Simulation summary

interstitially incorporated Cu in amorphous ZrSiO4, charge q = +1, average of all cells / RPA on r2SCAN's orbitals (remark: not checked against measurements; a learned potential made the glass; from 1 of 2 cells) / correction to the r2SCAN barrier for migrating 10 Å from the lowest-energy site -0.10 eV
interstitially incorporated Na in amorphous CaMgSi2O6, charge q = +1, average of all cells / RPA on r2SCAN's orbitals (remark: not checked against measurements; a learned potential made the glass; from 1 of 2 cells) / correction to the r2SCAN barrier for migrating 10 Å from the lowest-energy site -0.02 eV
interstitially incorporated Al in amorphous Zn2SiO4, charge q = +1, average of all cells / RPA on r2SCAN's orbitals (remark: not checked against measurements; a learned potential made the glass; charge or spin leaves the guest in some cells; from 1 of 2 cells) / correction to the r2SCAN barrier for migrating 10 Å from the lowest-energy site 0.16 eV
interstitially incorporated Li in amorphous La2O3, charge q = +1, average of all cells / RPA on r2SCAN's orbitals (remark: not checked against measurements; a learned potential made the glass; from 1 of 3 cells) / correction to the r2SCAN barrier for migrating 10 Å from the lowest-energy site 0.06 eV